[ωB97M-V//ωB97X-D3(BJ)] the gas-phase ion-pair formation e⁻ + InMe(OEt) → InMe⁺ + OEt⁻ + e⁻ (remark: not checked against measurements): minimum energy thermochemically required for the reaction at 0 K = 7.63 eV
[ωB97M-V//ωB97X-D3(BJ)] gas-phase dissociative ionization e⁻ + WCl5(OEt) → WCl5 + OEt⁺ (rearranged) + 2 e⁻ (remark: not checked against measurements): minimum energy thermochemically required for the reaction at 0 K = 8.87 eV
[ωB97M-V//ωB97X-D3(BJ)] gas-phase dissociative ionization e⁻ + TaEtCl → TaEt⁺ (rearranged) + Cl + 2 e⁻ (remark: not checked against measurements; a ground state's spin is unsure): minimum energy thermochemically required for the reaction at 0 K = 11.90 eV
[r2SCAN-D4//ωB97X-D3(BJ)] the gas-phase dissociative ionization e⁻ + Si2HCl5 → SiCl3 + SiHCl2⁺ + 2 e⁻, parent molecule: pentachlorodisilane (remark: not checked against measurements): minimum energy thermochemically required for the reaction at 0 K = 10.91 eV
[PBE0-D3(BJ)//ωB97X-D3(BJ)] gas-phase ion-pair formation e⁻ + SnEt2 → SnEt⁺ + C2H5⁻ + e⁻ (remark: not checked against measurements): minimum energy thermochemically required for the reaction at 0 K = 9.17 eV
[PBE0-D3(BJ)//ωB97X-D3(BJ)] dissociative ionization of gas-phase SiHClI2 by electron impact to give SiClI2⁺ + H + 2e⁻ (remark: not checked against measurements): minimum energy thermochemically required for the reaction at 0 K = 10.90 eV
[PBE0-D3(BJ)//ωB97X-D3(BJ)] gas-phase ion-pair formation e⁻ + BH2Et → BHEt⁺ + H⁻ + e⁻ (remark: not checked against measurements): minimum energy thermochemically required for the reaction at 0 K = 10.60 eV
[r2SCAN-D4//ωB97X-D3(BJ)] the gas-phase dissociative ionization e⁻ + HfI → Hf⁺ + I + 2 e⁻ (remark: not checked against measurements; includes a large, rough spin-orbit shift; an atom's spin-orbit lowering may be too small): minimum energy thermochemically required for the reaction at 0 K = 10.04 eV